compound & system & theory & length of the breaking O–H bond [Å] & Mayer bond order for the O-H bond being cleaved & Cu-O distance (forming bond) [Å] & Mayer bond order (MBO) of the Cu–O bond being formed & Cu-H distance (forming bond) [Å] & Mayer bond order (MBO) of the Cu–H bond being formed \\
\hline
transition state of the gas-phase oxidative addition Cu(acac) + CH3OH → CuH(CH3O)(acac) & singlet path; acac: acetylacetonate & ωB97X-D3(BJ) & 1.94 & 0.11 & 1.78 & 0.92 & 1.41 & 0.77 \\